First-principles data

Task: estimate the r2SCAN meta-GGA result for Sm-type Ho.
Answer: unscreened plasma energy of free electrons 2.98 eV, least unscreened plasma energy over polarisations 1.72 eV, lowest plasmon 12.26 eV, plasmonic quality −ε1/ε2 at 633 nm 0.10, sunlight absorbed by an opaque piece 44 % and daylight through a 10 nm film 25 %

Q: What does r2SCAN meta-GGA give for Mg3Ga4Al7 [No. 12]?
A: The unscreened plasma energy of free electrons is 5.23 eV, the least unscreened plasma energy over polarisations is 3.97 eV, the lowest plasmon is 14.30 eV, the plasmonic quality −ε1/ε2 at 633 nm is 0.45, the sunlight absorbed by an opaque piece is 24 % and the daylight through a 10 nm film is 8 %.

Q: What does r2SCAN meta-GGA give for YPt2In2 [No. 164]?
A: The unscreened plasma energy of free electrons is 4.89 eV, the least unscreened plasma energy over polarisations is 4.30 eV, the lowest plasmon is 11.45 eV, the plasmonic quality −ε1/ε2 at 633 nm is 0.03, the sunlight absorbed by an opaque piece is 45 % and the daylight through a 10 nm film is 22 %.

Q: What does r2SCAN+U give for NiAuO2 [No. 166]?
A: The unscreened plasma energy of free electrons is 4.40 eV, the least unscreened plasma energy over polarisations is 3.37 eV, the lowest plasmon is 1.82 eV, the width of clear window above plasmon is 0.00 eV, the sunlight absorbed by an opaque piece is 54 % and the daylight through a 10 nm film is 75 %.

Task: estimate the r2SCAN meta-GGA result for SrPtAuAl5 [Imm2].
Answer: unscreened plasma energy of free electrons 5.08 eV, least unscreened plasma energy over polarisations 4.78 eV, lowest plasmon 14.52 eV, sunlight absorbed by an opaque piece 41 %, daylight through a 10 nm film 20 % and width of hyperbolic range 0.00 eV

Task: estimate the r2SCAN meta-GGA result for Sr2AgSn3 [No. 69].
Answer: unscreened plasma energy of free electrons 1.88 eV, least unscreened plasma energy over polarisations 1.37 eV, lowest plasmon 11.25 eV, sunlight absorbed by an opaque piece 54 %, daylight through a 10 nm film 23 % and width of hyperbolic range 0.00 eV

Q: What does r2SCAN meta-GGA give for BaAu4Sn [Cmcm]?
A: The unscreened plasma energy of free electrons is 4.37 eV, the least unscreened plasma energy over polarisations is 3.59 eV, the lowest plasmon is 10.34 eV, the plasmonic quality −ε1/ε2 at 633 nm is 0.50, the sunlight absorbed by an opaque piece is 37 % and the daylight through a 10 nm film is 32 %.

Task: estimate the r2SCAN meta-GGA result for Sc2MgMnC [No. 123].
Answer: unscreened plasma energy of free electrons 2.59 eV, least unscreened plasma energy over polarisations 2.51 eV, lowest plasmon 13.78 eV, sunlight absorbed by an opaque piece 51 %, daylight through a 10 nm film 30 % and width of hyperbolic range 0.00 eV

Task: estimate the r2SCAN meta-GGA result for Mn2PtAl [No. 119].
Answer: unscreened plasma energy of free electrons 2.03 eV, lowest plasmon 17.43 eV, sunlight absorbed by an opaque piece 45 %, daylight through a 10 nm film 18 % and mean interband ε2 from 800 to 2500 nm 31

Q: What does r2SCAN meta-GGA give for Rh2AgGa2 [P4/mbm]?
A: The unscreened plasma energy of free electrons is 4.64 eV, the least unscreened plasma energy over polarisations is 4.49 eV, the lowest plasmon is 13.75 eV, the plasmonic quality −ε1/ε2 at 633 nm is 0.66, the sunlight absorbed by an opaque piece is 40 % and the daylight through a 10 nm film is 40 %.

Q: What does r2SCAN meta-GGA give for Fe2TaGe [No. 225]?
A: The unscreened plasma energy of free electrons is 3.71 eV, the lowest plasmon is 21.12 eV, the sunlight absorbed by an opaque piece is 49 %, the daylight through a 10 nm film is 22 % and the mean interband ε2 from 800 to 2500 nm is 19.

Q: What does r2SCAN meta-GGA give for Y3Pd2 [R-3]?
A: The unscreened plasma energy of free electrons is 1.91 eV, the least unscreened plasma energy over polarisations is 1.82 eV, the plasmonic quality −ε1/ε2 at 633 nm is 0.33, the sunlight absorbed by an opaque piece is 41 %, the daylight through a 10 nm film is 33 % and the mean interband ε2 from 800 to 2500 nm is 41.